Computed values

AlGa2InP4 [P1], Si-for-P substitution (SiP) (site 4 of 8), 1 of 16 replaced
functional: r²SCAN
unit-cell parameter a: 3.903 Å
b: 6.961 Å
c: 13.66 Å
average distance from the dopant site to its 4 nearest neighbors: 2.390 Å
relative change in volume per atom: 0.468 %

Cu2GeTe4Zn [I-4], In-for-Zn substitution (InZn), 1 of 4 replaced
functional: r²SCAN
unit-cell parameter a: 6.080 Å
c: 12.05 Å
average distance from the dopant site to its 4 nearest neighbors: 2.805 Å
relative change in volume per atom: 2.435 %

InNb3 [Pm-3n], Ta-for-In substitution (TaIn), 1 of 8 replaced
functional: r²SCAN
unit-cell parameter a: 5.301 Å
average distance from the dopant site to its 12 nearest neighbors: 2.931 Å
relative change in volume per atom: -0.291 %

Ta5W4Mo [P4/mmm], Zr substituting for Ta (site 3 of 3), 1 in 20
functional: r²SCAN
unit-cell parameter a: 3.229 Å
c: 16.15 Å
average distance from the dopant site to its 8 nearest neighbors: 2.827 Å
relative change in volume per atom: 0.483 %

open-framework silicon (Si24) [Cmcm], substitutional Na (NaSi) (site 2 of 3), 1 of 36 replaced
functional: r²SCAN
unit-cell parameter a: 3.745 Å
b: 10.84 Å
c: 12.78 Å
average distance from the dopant site to its 4 nearest neighbors: 2.972 Å
relative change in volume per atom: -0.409 %

Ca3PtAl3Sn2, (10-10) film, about 12 Å thick (on the ordered crystal's own axes)
functional: GGA-PBEsol
unit-cell parameter a: 4.379 Å
b: 7.224 Å
average nearest-neighbour interatomic distance: 2.809 Å
height difference Δz between the highest and lowest atoms: 11.33 Å

α′-Ag3In [Pm-3m], Hg-for-In substitution (HgIn), 1 of 8 replaced
functional: r²SCAN
unit-cell parameter a: 4.185 Å
average distance from the dopant site to its 12 nearest neighbors: 2.965 Å
relative change in volume per atom: 0.023 %

PdSbSr, film, in (11-20) orientation,, film thickness ~9 Å, plane indexed on the ordered lattice
functional: GGA-PBEsol
unit-cell parameter a: 4.416 Å
b: 7.847 Å
average nearest-neighbour interatomic distance: 2.786 Å
height difference Δz between the highest and lowest atoms: 7.254 Å

C9Nb17Y [R3m]
functional: r²SCAN
unit-cell parameter a: 9.460 Å
c: 15.04 Å

Ba2F2GeTe2 [P-4m2], S-for-Te substitution (STe), 1 of 8 replaced
functional: r²SCAN
unit-cell parameter a: 4.456 Å
c: 10.08 Å
average distance from the dopant site to its 2 nearest neighbors: 3.072 Å
relative change in volume per atom: -2.685 %

LaAu3 [P63/mmc]
functional: r²SCAN
unit-cell parameter a: 6.691 Å
mass density: 13.34 g/cm³
average nearest-neighbour interatomic distance: 2.979 Å
average distance from Au to its 12 nearest neighbors: 3.173 Å

KMgAgS2 [P2/c]
functional: r²SCAN
unit-cell parameter a: 7.181 Å
b: 5.926 Å
c: 6.268 Å